Calculated properties

When SrLaAsO [Pmc2_1] is calculated with r²SCAN+rVV10, the mean atoms-in-molecules (AIM) basin volume for Sr is 21.9 Å3, the mean atoms-in-molecules (AIM) basin volume for La is 22.1 Å3, the mean atoms-in-molecules (AIM) basin volume for As is 46.1 Å3 and the mean atoms-in-molecules (AIM) basin volume for O is 19.1 Å3.
When K2LiBaBr5 [Cmc2_1] is calculated with r²SCAN+rVV10, the electron density-of-states effective mass is 0.89 m_0, the NC (300 K) is 2.1e+19 cm⁻³, the E_CB2 − E_CB1 is 0.17 eV, the hole mass is 4.1 m_0, the hole density-of-states effective mass is 4.1 m_0 and the NV (300 K) is 2.1e+20 cm⁻³.
We ran hybrid DFT (HSE06) on BaCuPuTe3 [Cmcm] and found that its calculated smallest direct gap is 0.98 eV.
We ran DFT (r2SCAN) on Ca2C2H [C2/c] and found that its mean atomic volume is 17.2 A^3/atom.
When Cs2Rb3F6 [C2/m] is calculated with DFT (r2SCAN), the mean atoms-in-molecules (AIM) basin volume for Cs is 35.5 Å3, the mean atoms-in-molecules (AIM) basin volume for Rb is 26.2 Å3 and the mean atoms-in-molecules (AIM) basin volume for F is 18.8 Å3.
When C14H9Cl2NO [P2_1] is calculated with r²SCAN+rVV10, the distance between the nearest carbon and hydrogen atoms is 1.08 Å, the distance between the nearest carbon and oxygen atoms is 1.21 Å, the first-neighbor distance r(C–C) is 1.38 Å, the distance between the nearest carbon and nitrogen atoms is 1.39 Å and the distance between the nearest carbon and chlorine atoms is 1.72 Å.
We ran DFT (r2SCAN) on Ti2NiIr2AgAl2 [P-4m2] and found that its magnitude of the Al quadrupole coupling constant is 0.326 MHz and its highest Al NQR frequency is 0.089 MHz.
We ran DFT (r2SCAN) on NbPdGa2 [P4/mmm] and found that its distance between the nearest palladium and gallium atoms is 2.64 Å and its distance between the nearest niobium and gallium atoms is 2.84 Å.
When CsU2(PO4)3 [P2_1/c] is calculated with r²SCAN+U, the E_above_hull is 0.0 meV/atom and the density is 4.86 g cm⁻³.
When Pt12ZnSb3 [P4/mmm] is calculated with DFT (r2SCAN), the mean atoms-in-molecules (AIM) basin volume for Pt is 17.0 Å3, the mean atoms-in-molecules (AIM) basin volume for Zn is 10.2 Å3 and the mean atoms-in-molecules (AIM) basin volume for Sb is 15.0 Å3.
When Ca6Si2O [Fm-3m] is calculated with DFT (r2SCAN), the bulk modulus divided by modulus of rigidity is 1.11, the longitudinal elastic wave velocity (vl) is 6.61 km s⁻¹, the S-wave velocity VS is 4.23 km s⁻¹, the average acoustic velocity is 4.65 km s⁻¹, the Debye temp. is 479 K and the minimum lattice thermal conductivity κ_min is 1.0 W/m·K.
We ran r²SCAN+rVV10 on Rb3CrNp3Se8 [R-3m] and found that its magnitude of the Cr quadrupole coupling constant is 3.50 MHz and its highest Cr NQR frequency is 1.75 MHz.